DFT results

With r²SCAN, we obtain for Si: silicon with 1 P added and 3 Si removed, in charge state +1, structure 4105fe a relative energy (starting structure = 0) of -1.08 eV.